DFT results

## COH adsorbed on the Ru (10-15) facet
rev-vdW-DF2 results
net Bader charge on the adsorbate: -0.52 e
work function change on adsorption (one adsorbate per 1.35 nm²): -0.04 eV
highest harmonic wavenumber of the adsorbate: 3504 cm-1

## ZrCp(NMe2)3 adsorbed on TiN(111), with a full layer of NH in the places of the next N, coverage 0.68 per nm², intact
r2SCAN+rVV10 results
remark: an idealized termination
net Bader charge on the adsorbate: 0.00 e
work function change on adsorption: 0.02 eV

## α-quartz SiO2(0001) (9.7 geminal silanols per nm²) with adsorbed CH2, coverage 0.70 per nm², intact
r2SCAN+rVV10 results
remark: at best metastable, as a reacted form is lower in r2SCAN+rVV10
net Bader charge on the adsorbate: -0.14 e
vacuum level shift on adsorption: -0.11 eV
magnitude of the adsorbate's Hirshfeld spin moment: 0.00 μB

## Mo(cyclo[CCHCHCHCH])(CO)2(NO) adsorbed on Mo(111)
rev-vdW-DF2 results
net Bader charge on the adsorbate: -3.23 e
work function change on adsorption (one adsorbate per 1.55 nm²): -0.04 eV
highest harmonic wavenumber of the adsorbate: 3158 cm-1

## pyrrole adsorbed on bare Ir(111), coverage 0.98 per nm², intact
r2SCAN+rVV10 results
net Bader charge on the adsorbate: -0.01 e
work function change on adsorption: -1.59 eV

## Rh(Me-amd)(CO) adsorbed on Rh(111), Me-amd: N,N'-dimethylacetamidinate
rev-vdW-DF2 results
net Bader charge on the adsorbate: -0.31 e
work function change on adsorption (one adsorbate per 1.01 nm²): -1.34 eV
highest harmonic wavenumber of the adsorbate: 3064 cm-1

## Ti(OiPr)4 adsorbed on fluorinated monoclinic HfO2(-111), with 18.3 F per nm², coverage 0.57 per nm², intact
r2SCAN+rVV10 results
remark: the surface is metastable, as it has a lower form; a bond of the surface opens
net Bader charge on the adsorbate: 0.31 e
vacuum level shift on adsorption: -2.01 eV

## Al(CH3CH(CH2)CH3)3 adsorbed on Al-terminated θ-CuAl2(001) precovered with 1.6 dmap per nm², 1.83 nm² cell, dmap: 1-dimethylamino-2-propoxide
rev-vdW-DF2 results
remark: an adsorbed state may be short-lived; only a state on top of the layer, and a chemisorbed one may have been missed; it may split as it lands
net Bader charge on the adsorbate: -0.08 e
work function change on adsorption: 0.17 eV
highest harmonic wavenumber of the adsorbate: 3002 cm-1